Simulation summary

- rhombohedral RuCo3 (R-3m, #166): LAK D(E) averaged from about 0.2 eV below to about 0.2 eV above EF 0.685 states/eV per atom, mean Fermi velocity ⟨vF⟩ 4.487 10⁵ m/s, spin polarisation near the Fermi level -26.48 %, maximum local spin moment 1.989 μ_B
- cubic Ru3Si (Fm-3m, #225): GGA-PBE D(E) averaged from about 0.2 eV below to about 0.2 eV above EF 1.303 states/eV per atom, mean Fermi velocity ⟨vF⟩ 2.396 10⁵ m/s, spin polarisation near the Fermi level 9.61 %, maximum local spin moment 1.014 μ_B
- AlB2-type ScB2, under an applied pressure of 6 GPa: GGA-PBEsol D(E) averaged from about 0.2 eV below to about 0.2 eV above EF 0.301 states/eV per atom, mean Fermi velocity ⟨vF⟩ 6.137 10⁵ m/s
- NbWC2 (Pmm2): GGA-PBE D(E) averaged from about 0.2 eV below to about 0.2 eV above EF 0.624 states/eV per atom, mean Fermi velocity ⟨vF⟩ 3.612 10⁵ m/s
- Ta3NbC3Si (Immm): r²SCAN D(E) averaged from about 0.2 eV below to about 0.2 eV above EF 0.414 states/eV per atom
- MnRu3 (P4/mmm): PW91 (remark: doubtful) D(E) averaged from about 0.2 eV below to about 0.2 eV above EF 1.289 states/eV per atom, mean Fermi velocity ⟨vF⟩ 4.337 10⁵ m/s
- hexagonal VSiC2 (P6_3mc, #186): WC D(E) averaged from about 0.2 eV below to about 0.2 eV above EF 0.538 states/eV per atom
- tetragonal Mn3Se2 (P4mm, #99): GGA-PBEsol D(E) averaged from about 0.2 eV below to about 0.2 eV above EF 0.764 states/eV per atom, spin polarisation near the Fermi level -30.06 %, maximum local spin moment 2.490 μ_B
- Hf4CN2 (I4/mmm): vdW-DF-cx D(E) averaged from about 0.2 eV below to about 0.2 eV above EF 0.458 states/eV per atom
- orthorhombic PdAuBi8 (C222, #21), -2% isotropic strain within the (100) plane: GGA-PBEsol D(E) averaged from about 0.2 eV below to about 0.2 eV above EF 0.577 states/eV per atom, ΔE vs. the undeformed cell 5.674 meV/atom, half-trace of the in-plane stress tensor (compression negative) -1.678 GPa
- orthorhombic CdSn3O4 (Pmm2, #25), under an applied pressure of 4.5 GPa: r2SCAN+rVV10 D(E) averaged from about 0.2 eV below to about 0.2 eV above EF 0.094 states/eV per atom
- BiSbSe3 (Immm): GGA-PBEsol D(E) averaged from about 0.2 eV below to about 0.2 eV above EF 0.528 states/eV per atom